With HSE06 on r2SCAN+rVV10 geometries, we obtain for a slab model of the orthorhombic Pca21 HfO2 (101) surface (free-standing, 8 cation layers) (Ps along c, 1 × (Cl⁻ on the + face, H⁺ on the − face) adsorbed per cell of area 36 Å²) (remark: this method missed its lab check; sensitive to the arrangement of H; the k-mesh can miss a band edge) an ionization energy from the bulk VBM at the positive polar surface of 8.25 eV and a bulk-based ionization potential (IP) of the negative polar face of 6.75 eV.
With one-shot HSE06 on r2SCAN+rVV10 orbitals and geometries, we obtain for a slab model of the orthorhombic Pca21 ZrO2 (001) surface (free-standing, 4 cation layers) (c as polar axis, F⁻ bound to the positive polar surface and F on O sites of the negative one, areal density 1 per 27 Å² each) (remark: this method missed its lab check; the k-mesh can miss a band edge) an ionization energy from the bulk VBM at the positive polar surface of 7.52 eV and a bulk-based ionization potential (IP) of the negative polar face of 8.65 eV.
Calculations on a free-standing TiO2(101) thin film (rutile, P42/mnm, 6 cation layers) (under -2% biaxial strain, clean surfaces) with r2SCAN+rVV10 (remark: the same calculation in HSE06 missed its lab check; the k-mesh can miss a band edge) yield an E_vac − E_VBM(bulk) averaged over both surfaces of 6.96 eV.
With one-shot HSE06 on r2SCAN+rVV10 orbitals and geometries, we obtain for an isolated slab with 6 metal-atom layers built from bulk P42/nmc Hf0.5Zr0.5O2 in the (110) orientation (indexed on a 3.6 × 3.6 × 5.2 Å cell, Hf and Zr in alternate planes, 2×1 cell, bare, held to its symmetry) (remark: this method missed its lab check; keeps its phase only while its symmetry is held; the k-mesh can miss a band edge) an E_vac − E_VBM(bulk) averaged over both surfaces of 8.88 eV.